1. monoclinic InAl$_2$P$_3$ (space group Cc), $\mathrm{Li_{i}}$ center: the study of a defect (r2SCAN, against HSE06's band edges) E$_f$(defect) at E$_F$ = (E$_V$ + E$_C$)/2 for the most favorable chemical potentials 0.38 eV, midgap interstitial formation energy E$_{form}$ relative to the elemental phase -0.60 eV
2. C2N2Se (space group Cmce), Sb on Se's site: the study of a defect (r2SCAN+rVV10, against HSE06's band edges) E$_f$(defect) at E$_F$ = (E$_V$ + E$_C$)/2 for the most favorable chemical potentials 1.06 eV
3. chalcopyrite CuBSe$_2$, $\mathrm{Sn_{Se}}$ center: the study of a defect (r2SCAN, against HSE06's band edges) E$_f$(defect) at E$_F$ = (E$_V$ + E$_C$)/2 for the most favorable chemical potentials 3.46 eV
4. orthorhombic Sb$_3$AsS$_6$ (space group Pmc2$_1$), $\mathrm{Ga_{Sb}}$ center: the study of a defect (r2SCAN+rVV10, against HSE06's band edges) E$_f$(defect) at E$_F$ = (E$_V$ + E$_C$)/2 for the most favorable chemical potentials 0.74 eV
5. tetragonal Be$_2$GeSiN$_4$ (space group I$\bar{4}$), $\mathrm{Li_{Be}}$ center: the study of a defect (r2SCAN, against HSE06's band edges, with one trapped carrier's self-interaction removed) E$_f$(defect) at E$_F$ = (E$_V$ + E$_C$)/2 for the most favorable chemical potentials 1.35 eV
6. CuGaTeSe (space group I212121), Co on Ga's site: the study of a defect (r2SCAN+rVV10, against HSE06's band edges) E$_f$(defect) at E$_F$ = (E$_V$ + E$_C$)/2 for the most favorable chemical potentials 0.23 eV
7. tetragonal SmBi$_2$O$_4$Br (space group P4/mmm), $\mathrm{Pb_{Bi}}$ center: the study of a defect (r2SCAN, against HSE06's band edges, with one trapped carrier's self-interaction removed) E$_f$(defect) at E$_F$ = (E$_V$ + E$_C$)/2 for the most favorable chemical potentials 0.34 eV
8. Cu2GaAlS4 (space group I-4), interstitial Li: the study of a defect (r2SCAN, against HSE06's band edges, with one trapped carrier's self-interaction removed) E$_f$(defect) at E$_F$ = (E$_V$ + E$_C$)/2 for the most favorable chemical potentials 1.71 eV, midgap interstitial formation energy E$_{form}$ relative to the elemental phase -0.31 eV